We ran HSE06 on AsHgO3 (P-31m) and found that its calculated E_g is 2.58 eV.
When Al3C3Zr (P6_3/mmc) is calculated with r²SCAN+rVV10, from the Fermi surface, the mean intraband plasma frequency is 4.25 eV.
We ran r²SCAN, averaged at 300 K on CaGaN3Sn (R3m) and found that its direction-averaged hole mass is 0.96 mₑ.
When Ba2O6TeTi (R3m) (wavelength: 1550) is calculated with at 1550 nm, r²SCAN carried to HSE06's gap by Miller's rule, the maximum phase-matched d_eff at 1550 nm is 4.42 pm/V, the squared phase-matched non-linear coefficient over refractive index cubed at 1550 nm is 1.93 pm²/V², the orientationally averaged second-order non-linear coefficient d for a 1550 nm pump is 9.35 pm/V and the co-polarized second-harmonic d coefficient at 1550 nm along the optimal direction is 14.77 pm/V.
We ran GGA-PBEsol on LuS2Sr (R-3m) and found that its room-temperature resistivity is 17.9 μΩ-cm.
We ran HSE06 on perovskite H3KMg and found that its calculated min. direct gap is 5.92 eV.
We ran r²SCAN on Au2GeS3 (Cmc2_1) and found that its static dielectric constant is 8.1.
We ran an optimally tuned hybrid (PBE-based) on InTe (C2/m) and found that its tuned short-range Fock exchange fraction α is 27.4 % and its position variance ⟨r²⟩ − ⟨r⟩² of the tuning Wannier function is 3.76 Å².
We ran self-consistent phonons (a learned potential corrected by r²SCAN, on DFT's structure as the potential relaxed it when warm) on CuScSn (P6_3mc) (temperature: 300) and found that its lowest static phonon frequency in the supercell at 300 K (SCPH, r2SCAN-corrected potential) is 37 cm-1, its static frequency of the softest cell-doubling mode at 300 K (SCPH, r2SCAN-corrected potential) is 68 cm-1, its static frequency of the lowest Γ-point optical phonon at 300 K from SCPH with an r2SCAN-corrected potential is 96 cm-1, its SCPH anharmonicity parameter σ at T = 300 K with an interatomic potential corrected to the r2SCAN level is 0.19, its volume at 300 K from SCPH with an r2SCAN-corrected machine-learned potential is 19.29 Å3/atom and its SCPH lattice vibrational free energy at 300 K (r2SCAN-corrected machine-learned force field) is -23.4 meV per atom.
We ran r²SCAN+rVV10 on F6In2LiSc (Fm-3m) and found that its enthalpy of formation is -3.03 eV atom⁻¹.
We ran r²SCAN on MoNbO6Rb (Ima2) and found that its electronic dielectric constant is 4.75, its min. optical phonon freq. is -231 cm-1, its frequency of the highest optical mode at the Γ point (LO–TO splitting included) is 928 cm-1, its maximum refractive index n over all polarization directions is 2.30 and its largest principal value of Z*(Mo) is 12.39 e.
When GaS (R-3m) is calculated with r²SCAN+rVV10, the total magnetic moment per atom is 0.00 μ_B/atom.
When zinc-blende CuCl (F-43m) is calculated with r²SCAN, of the electrons alone, at long wavelengths, the optical birefringence is 0.000 and the refractive index (RI) is 2.127. Measurements on CuCl (F-43m) find a refractive index of 1.941 (at 769.9 nm, 298 K).
We ran r²SCAN on AgO3Ta (R-3c) and found that its enthalpy of formation is -2.23 eV atom⁻¹.
When kesterite Cu2GeS4Zn (I-4) is calculated with r²SCAN+rVV10, the static dielectric constant is 10.3.
We ran r²SCAN+rVV10 on alpha-MgNa2Pb and found that its mass density is 4.11 g/cc, its formation energy with respect to competing phases is -29 meV per atom, its cohesion energy is 2.03 eV atom⁻¹ and its density of states at the Fermi level is 0.02 per eV per atom.
We ran r²SCAN, of the electrons alone, at long wavelengths on RbBe2(BO3)F2 (R32) and found that its refractive index (RI) is 1.470 and its optical birefringence is 0.071. As measured, it has a size of the birefringence of 0.073 (at 694.3 nm).
We ran r²SCAN+D4 on LiSc(CN2)2 (P2/m) and found that its mass density is 2.45 g/cc and its formation energy with respect to competing phases is 17 meV per atom.
When FNTi (Imma) is calculated with HSE06 (remark: without LO-TO splitting), the highest optical phonon frequency at Γ is 784 cm-1.
When La4ThY (P6_3/mmc) is calculated with r²SCAN (remark: the magnetic order is undecided), the total magnetic moment per atom is 0.07 μ_B/atom.
We ran GGA-PBEsol on CaCdPd (P-62m) and found that its electron-phonon resistivity at 300 K along the direction of highest conductivity is 9.56 μΩ-cm, its electrical resistivity anisotropy ratio (max/min) is 1.33, its ρ_ph(77 K) from Ziman's resistivity formula is 2.02 μΩ-cm, its temperature coefficient of resistivity (TCR) due to electron-phonon scattering at 300 K is 0.349 % per K, its Drude transport lifetime τ_tr at T = 300 K is 22.4 fs and its ħω_p (PBEsol) is 4.57 eV.
When AgCrTe2 (R3m) is calculated with r²SCAN+rVV10, the largest atom-resolved magnetic moment is 3.18 μ_B, the spontaneous magnetization is 0.00 T and the ferromagnetic stabilization energy relative to the lowest competing magnetic order is -5 meV per magnetic atom.
We ran r²SCAN+rVV10 on Cl3PbRb (R3c) and found that its static dielectric constant is 14.6.
When matlockite-type CaClH is calculated with rev-vdW-DF2, the total magnetic moment per atom is 0.00 μ_B/atom.